Simulation summary

compound & case & theory & remark & d(Al–O) at the TS (bond formed) [Å] & d(H–O) at the TS (bond formed) [Å] & d(H–C) at the TS (bond formed) [Å] & R(O-H) in the transition-state geometry, shorter of the two bonds broken [Å] & transition-state interatomic distance of the O–H bond broken in the reaction, larger of two values [Å] & d(Al–C) at the TS (bond cleaved) [Å] \\
\hline
hydroxyl-terminated hexagonal La$_{2}$O$_{3}$(0001) with a surface OH density of 10.0 nm⁻² & reaction O-AlEt2* + H2O → O-AlEt(OH)* + C2H6 (co-reactant's ligand exchange; following O-H* + AlEt3 → O-AlEt2* + C2H6; the grafted Al is bonded to one O and one OH of the surface), 1.20 nm² slab cell & r2SCAN+rVV10 & the saddle covers only a later part of the step & 1.81 & 0.99 & 1.89 & 1.03 & 1.76 & 2.60 \\